Computed values

* wurtzite GaN [P6₃mc], Hᵢ-Nᵢ, charge +1, C1 symmetry: RPBE at r2SCAN's lattice distance H···N (to the nearest acceptor that the defect's H faces) 2.051 Å, bond length N-H (at the defect) 1.039 Å
* β-Si3N4 [P63/m], Ge on Si's site next to interstitial H, charge -1, Cs symmetry, atom: the defect's H, with 1 N as neighbours: r²SCAN distance H···N (to the nearest acceptor that the N-H faces) 2.28 Å, distance N···N (to the nearest acceptor that the N-H faces) 2.95 Å, angle N-H···N (to the nearest acceptor that the N-H faces) 123 degrees